DFT results

Sn2F3Br [Cmcm] / rVV10 / calculated smallest direct gap: 2.504 eV
Y<sub>3</sub>Sc<sub>3</sub>AuSi<sub>2</sub> [No. 189] / vdW-DF3-opt2 / volume per atom: 22.6 Å³/atom
CsMgZn<sub>3</sub>Bi<sub>3</sub> [No. 25] / r2SCAN meta-GGA / ΔE<sub>f</sub>: -0.19 eV per atom
BaSrCa<sub>2</sub>O<sub>2</sub>S<sub>2</sub> [No. 156] / MVS (remark: doubtful) / harmonic mean of the directional hole effective masses: 8.454 m_e
trigonal Ir1 Li1 Se2 [P-3m1, No. 164] / DFT (PBEsol) / volume per atom: 17.7 Å³/atom
CoNi<sub>2</sub>Cu<sub>3</sub>Zn<sub>3</sub>Al<sub>3</sub> [No. 35] / r2SCAN meta-GGA / ΔE<sub>f</sub>: -0.28 eV per atom
MgV2O6 [C2/m] / AM05 / lowest ω<sub>opt</sub>(Γ) (< 0 if imaginary): 112.4 1/cm
CaGa<sub>2</sub>SiN<sub>4</sub> [No. 121], 6 GPa / r2SCAN meta-GGA / lattice parameter a: 4.925 Å / unit-cell parameter c: 7.395 Å / D<sub>calc</sub>: 4.881 g/cm³ / nearest-neighbor distance averaged over all atoms: 1.858 Å / minimum distance from Ga to its nearest neighbors: 1.969 Å / longest Ga–neighbour distance in the first coordination sphere: 1.969 Å
La<sub>2</sub>HfZrGe<sub>2</sub> [No. 12] / MACE-MPA-0 (machine-learned potential) / volume per atom: 25.5 Å³/atom
K<sub>2</sub>Sn<sub>2</sub>TeSe<sub>5</sub> [No. 1] / MACE-MPA-0 (machine-learned potential) (remark: without LO-TO splitting) / ω<sub>max</sub>(Γ): 226 1/cm
Zn<sub>3</sub>Ga<sub>3</sub>Sb<sub>2</sub>AsS<sub>3</sub> [No. 8] / r2SCAN meta-GGA / volume per atom: 23.3 Å³/atom
Cs3RbPd2Te3Se [P1] / DFT (PBEsol) / ΔE<sub>f</sub>: -0.83 eV per atom